Within HSE06+D3, the zirconium titanium selenide Zr₃TiSe₈ (space group R3̄m, rhombohedral) is found to have a mean atomic volume of 25.9 A^3/atom. Within r²SCAN, the gold silver germanide Au₆Ag₅Ge (space group C2/m, monoclinic) is found to have a mean atomic volume of 17.4 A^3/atom. Within PBEsol, intermetallic WIrCo₂ (space group Cmcm, orthorhombic) is found to have a mean atomic volume of 12.3 A^3/atom. intermetallic Ta₂Co₃Au₂ (space group R3̄m, rhombohedral) was studied in r²SCAN, where its mean atomic volume equals 14.8 A^3/atom. Within PET-OMat-S (machine-learned potential), intermetallic Nb₄CoAg₂ (space group Cmmm, orthorhombic) is found to have a mean atomic volume of 16.9 A^3/atom. Within PBEsol, F4 O3 Pu4 S1 (space group I4̄2m, tetragonal) is found to have a mean atomic volume of 15.7 A^3/atom. the platinum palladium silicide PtPdSi (space group Amm2, orthorhombic) was studied in PBEsol, where its mean atomic volume equals 14.1 A^3/atom. Pt5Ni4 (space group I4/mmm) was studied in r²SCAN, where its mean atomic volume equals 13.4 A^3/atom. intermetallic TiTa₅ (space group P2₁/m, monoclinic) was studied in PET-MAD-S 1.6 (machine-learned potential), where its mean atomic volume equals 18.0 A^3/atom. Hf2 S1 Se4 Te3 Zr2 (space group Cm, monoclinic) was studied in r²SCAN+D3(BJ), where its mean atomic volume equals 27.2 A^3/atom. Within PBEsol, Zr₂PbC MAX phase is found to have a mean atomic volume of 18.2 A^3/atom. Within rVV10, Hf3Zr2Se10 (space group C2/m) is found to have a mean atomic volume of 25.9 A^3/atom. Sr2GeO4 (space group Fddd) was studied in HSE06, where its mean atomic volume equals 16.1 A^3/atom. Within HSE06, Fe5 Ge2 Ru1 Si1 Ti3 (space group Cm, monoclinic) is found to have a mean atomic volume of 11.9 A^3/atom. Al5 As4 Ga3 Sb4 (space group Cm, monoclinic) was studied in PBEsol, where its mean atomic volume equals 26.3 A^3/atom. Within r²SCAN, intermetallic Ta₂RuNiSn₂ (space group I4̄2d, tetragonal) is found to have a mean atomic volume of 18.6 A^3/atom. Within r²SCAN, intermetallic PtAg₂ (space group P2/m, monoclinic) is found to have a mean atomic volume of 16.5 A^3/atom. Within r²SCAN, MnNiSn (space group F-43m) is found to have a mean atomic volume of 17.1 A^3/atom. Within WC, Ag2 Ga1 Ge1 In1 O6 (space group C2, monoclinic) is found to have a mean atomic volume of 13.6 A^3/atom. Within r²SCAN, intermetallic Ba₃Pd₂Ag₇ (space group R3̄m, rhombohedral) is found to have a mean atomic volume of 23.3 A^3/atom. Cu4 Se1 Si2 Te7 Zn2 (space group P1, triclinic) was studied in PBEsol, where its mean atomic volume equals 25.4 A^3/atom. Ni6Co5Pt (space group Pm) was studied in EAM (force field), where its mean atomic volume equals 11.2 A^3/atom. intermetallic RbNaMg₂Bi₂ (space group P4mm, tetragonal) was studied in SCAN, where its mean atomic volume equals 33.7 A^3/atom. Within r²SCAN+SOC, intermetallic MgSc₂Hf (space group R3̄m, rhombohedral) is found to have a mean atomic volume of 23.7 A^3/atom.